Simulation summary

With DFT-PBE, we obtain for chlorine substituting for selenium in NaLaOSe in R3m, rhombohedral (1 of 13 replaced) an energy of substitution of 0.17 eV.

Calculations on fluorine substituting for oxygen (next to 1 Cd and 3 Sn) in cadmium tin oxide (CdSn₂O₃) in C2/m, monoclinic (1 of 18 replaced) with r²SCAN+D3(BJ) yield an energy of substitution of 0.11 eV.

With DFT-PBEsol, we obtain for vanadium substituting for silicon (site 1 of 2) in MgZnSi₂O₆ in R3, rhombohedral (1 of 8 replaced) an energy of substitution of 1.75 eV.

Calculations on Sc substituting for Y in AlB2-type YB2 in P6/mmm (1 in 8) with DFT-r2SCAN yield an energy of substitution of -0.48 eV.

With r²SCAN+D3(BJ)-ATM, we obtain for As substituting for Se in HgSe in R3m (under -1.2% of biaxial strain in the (111) plane, 1 in 16) an energy of substitution of 1.16 eV.

With MACE-MPA-0 (machine-learned potential), we obtain for cadmium substituting for sodium in NaSn₅ intermetallic in P4̄2₁m, tetragonal (1 of 4 replaced) an energy of substitution of 0.77 eV.

With DFT-r2SCAN, we obtain for cadmium substituting for indium in indium gallium aluminum oxide (In₂GaAlO₆) in P6̄m2, hexagonal (1 of 6 replaced) (remark: doubtful: it includes the strain energy of another functional's geometry) an energy of substitution of 3.28 eV.

With RPBE, we obtain for iron substituting for cobalt (next to 6 Si and 2 Zr) in zirconium cobalt nickel silicide (Zr₃Co₂Ni₂Si₅) in Pmm2, orthorhombic (1 of 4 replaced) (remark: doubtful: it includes the strain energy of another functional's geometry) an energy of substitution of 0.47 eV.

With DFT-PBEsol, we obtain for zinc substituting for aluminum in Zr₆AlSn intermetallic in Pm3̄, cubic (1 of 4 replaced) an energy of substitution of 0.56 eV.

With r²SCAN+D3(BJ), we obtain for bismuth substituting for tellurium (next to 2 Hf and 1 Ta) in hafnium tantalum telluride (HfTaTe₄) in P2/m, monoclinic (1 of 16 replaced) an energy of substitution of 1.42 eV.

Calculations on Ba substituting for La in LaBC in I4mm (1 in 8) with PET-MAD-S 1.6 (machine-learned potential) yield an energy of substitution of 1.98 eV.

Calculations on bismuth substituting for magnesium in potassium magnesium scandium nitride (KMgScN₂) in P4̄m2, tetragonal (1 of 8 replaced) with DFT-r2SCAN (remark: doubtful: it includes the strain energy of another functional's geometry) yield an energy of substitution of 3.69 eV.

Calculations on lithium substituting for gold in Mo₆IrAu intermetallic in Pm3̄, cubic (1 of 4 replaced) with DFT-PBE yield an energy of substitution of 0.19 eV.

Calculations on Bi substituting for Mo in Ti3MoCN3 in Amm2 (1 in 4) with DFT-r2SCAN (remark: doubtful: it includes the strain energy of another functional's geometry) yield an energy of substitution of 5.76 eV.

With DFT-PBE, we obtain for silicon substituting for nitrogen (site 1 of 2) in yttrium scandium nitride (YSc₂N₃) in C2/m, monoclinic (1 of 15 replaced) (remark: doubtful) an energy of substitution of 5.97 eV.

With DFT-PBE, we obtain for magnesium substituting for indium (next to 12 In) in AuAg₄In₃ intermetallic in P6̄m2, hexagonal (1 of 12 replaced) (remark: doubtful: it includes the strain energy of another functional's geometry) an energy of substitution of -0.37 eV.